First-principles data

DFT-LDA gives Y3CuAg2Sn3 (space group P-62m) a mean density of states in a window of roughly ±0.2 eV centred on EF of 0.634 states/eV per atom.
DFT (PBEsol) predicts that Ga3AlBSb5 (space group R3m) has a mean density of states in a window of roughly ±0.2 eV centred on EF of 0.036 states/eV per atom, a shear modulus (VRH average) of 33.34 GPa, a Hill Young's modulus EH of 83.87 GPa, a C11 of 102.4 GPa, a C12 of 35.06 GPa and a C13 of 30.09 GPa.